Simulation summary

RbCuHfS3 (No. 63) by r2SCAN+rVV10 -> G 33 GPa, modulus of elasticity 80 GPa
Ca2Cu3Zn8Al6 (No. 2) by DFT-r2SCAN -> compression modulus 90 GPa
CuIn2AsS2 (No. 119) by DFT-r2SCAN -> calculated density 5.08 g/cm³, E_hull (compound itself excluded from the hull) 34 meV per atom, cohesive energy per atom 3.43 eV atom⁻¹
rutile MgF2 (P42/mnm) by DFT-r2SCAN -> compression modulus 105 GPa; vs observed: bulk modulus 97.1 GPa (rutile, single crystal, 298 K, isothermal, high-pressure X-ray diffraction)
As2Se2S (No. 166) by HSE06+D3 -> ion-clamped dielectric constant 25.24, lowest zone-centre optical mode frequency 58 1/cm, frequency of the highest optical mode at the Γ point (LO–TO splitting included) 305 1/cm
AgAuSiSe3 (No. 14) by phonons at Γ and the response to a field (r2SCAN+rVV10) -> static dielectric constant used in AMSET 8.9, ħω_po 12 meV
CrBeC2 (No. 122) by DFT-r2SCAN -> net spin moment 0.0 μB per atom
Li3ScTi4Co2Ni3Ge5 (C2), temperature: 600, bands: hse06, carriers: holes, doping: 21 by AMSET (r2SCAN's bands fitted to HSE06's, with spin-orbit coupling) -> p-type Seebeck coefficient S (AMSET, p = 10²¹ cm⁻³, T = 600 K) 192 μV K⁻¹, maximum p-type power factor at 600 K from AMSET 119.0 μW/(cm K²), doping-optimised p-type AMSET power factor along the most favourable axis at 600 K 138.7 μW/(cm K²), p-type power factor anisotropy at 600 K (AMSET, best-axis peak over worst-axis value at the same doping) 1.3, ZT_max (p-type, T = 600 K, κph assumed) 2.45
CoAl(BO3)2 (R-3) by r2SCAN+U+rVV10 -> G 159 GPa, modulus of elasticity 389 GPa
Pb3BiTe2 (No. 164) by r2SCAN+rVV10 -> middle principal plasma frequency normalised by the highest 1, α_sol (flat surface) 33 %, plasmonic quality factor −ε1/ε2 at 350 nm 1.86, R(350 nm) 76 %, reflectance contrast between polarisations at 350 nm 5 points
V7SbO20 (No. 85) by r2SCAN+rVV10 -> enthalpy of formation -2.3 eV atom⁻¹
Cu4SiAsSe4 (No. 82) by DFT-r2SCAN -> hyperbolic bandwidth 0.00 eV, CIELAB chroma C*ab 13, CIE L* 50, a* (CIE 1976 L*a*b*) 11, b* color value (+ yellow, − blue) -7, minimum plasma energy over polarizations 2.12 eV
CuPd3O4 (No. 65) by r2SCAN+rVV10 -> enthalpy of formation -0.7 eV atom⁻¹
MgSb4O11 (No. 5) by DFT-r2SCAN -> atomic volume 11 Å^3/atom
Ti2InN MAX phase, spin-orbit: if heavy by anisotropic Eliashberg theory in r2SCAN -> anisotropic Eliashberg Tc (r2SCAN, with any spin-orbit correction) 1.9 K
Tl2Te2O7 (No. 1) by DFT-HSE06 -> calculated min. direct gap 1.70 eV
LaSnSbO6 (P312) by DFT-r2SCAN -> enthalpy of formation -2.4 eV atom⁻¹
half-Heusler ZrCoAs by TASK -> calculated energy gap 1.5 eV
RbCrTiV2O8 (Cm) by DFT-r2SCAN -> calculated density 4.65 g/cm³, E_hull (compound itself excluded from the hull) 24 meV per atom, cohesive energy per atom 5.87 eV atom⁻¹
ScRhO3 (No. 148) by DFT-r2SCAN -> ε∞ (r2SCAN) 6.49
Sr3Mg2CdZn3Sb6 (No. 10) by DFT-r2SCAN -> calculated density 5.18 g/cm³, E_hull (compound itself excluded from the hull) 10 meV per atom, cohesive energy per atom 2.69 eV atom⁻¹
Ta5Sb3As (No. 8) by r2SCAN+rVV10 -> compression modulus 125 GPa
CaTiTa3V2Co2Ru4Sb7 (No. 160), temperature: 300 by DFT-r2SCAN -> κL along c at 300 K (r2SCAN-BTE) 2.76 W/(m·K)
Rb2KCu3P2 (R-3m) by DFT-HSE06 -> calculated min. direct gap 2.12 eV, calculated band gap in the presence of spin-orbit coupling 2.12 eV